crystal & system & functional & remark & principal ⁴³Ca hyperfine coupling smallest in magnitude [MHz] & principal ⁴³Ca hyperfine coupling of middle magnitude [MHz] & ⁴³Ca hyperfine tensor eigenvalue of largest absolute value [MHz] \\
\hline
m-hafnium(IV) oxide & tungsten–calcium defect pair ($\mathrm{W_{Hf}}$–$\mathrm{Ca_{Hf}}$), charge -1, spin 1/2, about C1 symmetry, nucleus: Ca with 7 O at 2.20 to 2.41 Å, part of the defect, 3.28 Å from the atom with the most spin & HSE06 & the isotropic part lacks core polarization & -1.93 & -1.99 & -2.77 \\
4H-carborundum & calcium substitutional on silicon ($\mathrm{Ca_{Si}}$), 4H polytype, charge -1, spin 1/2, on the quasi-cubic site of Si, about Cs symmetry, nucleus: Ca with 5 C at 2.23 to 2.95 Å, part of the defect, 2.23 Å from the atom with the most spin & HSE06 & the isotropic part lacks core polarization & -0.92 & -1.67 & -28.0 \\